potassium sodium ruthenium oxide KNaRu2O6 (space group C2/c), substitutional Ba impurity at the K site, site fraction 1/4 / HSE (remark: not the ground state) / theoretical largest E_g near the Fermi energy: 1.181 eV / theoretical energy gap between occupied and unoccupied states: 1.181 eV / highest spin moment of any atom: 0.504 μ_B
InGa5PAs5 (space group Cm) / GGA-PBEsol / hole eff. mass (directional harmonic avg.): 0.069 mₑ
lead cadmium sulfide Pb4CdS5 (space group I4/m) / PET-OMat-S (machine-learned potential) / bulk modulus: 54 GPa
calcium cobalt phosphide CaCo4P2 (space group P4_2/mnm), neutral P-site vacancy, 28 atoms/cell / r2SCAN+rVV10 (remark: doubtful: the cells may be in different spin or electronic states, so their differences needn't come from the stated change) / DOS within ~0.4 eV of E_F: 0.810 states/eV per atom / M_tot per cell: 18.53 μ_B
Ga2AlPSb2 (space group Cm), Te substituting for Sb, 1 in 10 / LDA / theoretical largest E_g near the Fermi energy: 0.509 eV / theoretical energy gap between occupied and unoccupied states: 0.000 eV
Ti3Ni13 (space group P-6m2), Co substituting for Ni (next to 8 Ni and 4 Ti), 1 in 39 / SevenNet-l3i5 (machine-learned potential) / ΔE_sub: 0.3 eV
MgCdZnSe3 (space group P3m1), (11-20) surface, 4.2 Å film / PET-OMAD-S (machine-learned potential) / surface energy: 0.3 J m⁻²
uranium lanthanum oxide ULa2O6 (space group P-3m1), (11-20)-oriented surface, film 7.8 angstroms in thickness / r2SCAN+rVV10 / electron affinity χ: 3.0 eV
Hf2ZrS4Se2 (space group Cm) / r2SCAN+rVV10 (remark: doubtful) / effective mass of electrons: 0.58 mₑ
MgCdZn3Te5, (010) film, about 9 Å thick (on the ordered crystal's own axes) / HSE / theoretical band gap: 2.8 eV
AsSeCl (space group C2/m), two-dimensional (2D) nanosheet, 2 monolayers / HSE06+D3 / electron affinity χ: 4.7 eV
Pt4SSe5Te2 (space group P3m1), substitutional I impurity at the Te site (site 1 of 2), site fraction 1/6 / rVV10 / DOS within ~0.4 eV of E_F: 0.357 states/eV per atom
Al5GaP4As2 (space group Cm) / r²SCAN / hole eff. mass (directional harmonic avg.): 0.305 mₑ
V-Pd-Au compound VPd2Au2 (space group I4/mmm) / r2SCAN+SOC / ΔE_f: -0.2 eV/atom
Ni-Au-Ag-Pb compound Ni2AuAgPb4 (space group P2/m) / GGA-PBEsol / DOS within ~0.4 eV of E_F: 0.568 states/eV per atom
Cu2ZrSTe2 (space group P-1), neutral Zr on the Cu site (next to 1 Cu, 2 S, 2 Te and 2 Zr), 24 atoms/cell / GGA-PBEsol (remark: doubtful) / M_tot per cell: 0.094 μ_B / highest spin moment of any atom: 0.018 μ_B
Sr2Pb2Sb2O (space group I4mm) / LAK (remark: doubtful: it includes the strain energy of another functional's geometry) / alloy formation enthalpy from the I4mm parent compounds Sr4Sb2O and Pb4Sb2O: -53.14 meV per atom
ScPd12Sn3 (space group P4/mmm), neutral Sc-on-Pd antisite (site 3 of 5), 32-atom cell, from the pure elements / r2SCAN-L (remark: doubtful: it includes the strain energy of another functional's geometry) / E_f: -0.3 eV
W3Mo2S5Se5 (space group Cm), two-dimensional (2D) nanosheet, layer number N = 1 / optB88-vdW / theoretical band gap: 1.6 eV
Ti-Ag-In compound Ti4AgIn3 (space group Fmmm), substitutional Cd impurity at the In site (next to 4 Ag and 8 Ti), site fraction 1/12 / HSE (remark: doubtful: it includes the strain energy of another functional's geometry) / ΔE_sub: 0.7 eV
Cs2LiCrBr6 (space group P-3m1) / r²SCAN / V/N: 32 A^3/atom
Zr-Pd-Al compound Zr2PdAl (space group P4/mmm), (110)-oriented surface, film 10.6 angstroms in thickness / HSE / theoretical band gap: 0.0 eV
Co-Ni-Al compound Co5Ni2Al7 (space group C2/m), neutral Ni on the Al site (next to 6 Al, 6 Co and 2 Ni), 28-atom cell, μ_i = μ_i(pure element) / r²SCAN / E_f: 1.5 eV
ordered Zr0.5Ti0.5Zn2 (space group F-43m), substitutional Li impurity at the Zn site, site fraction 1/16 / HSE / DOS within ~0.4 eV of E_F: 0.328 states/eV per atom / near-E_F spin polarization: 0.63 % / highest spin moment of any atom: 1.663 μ_B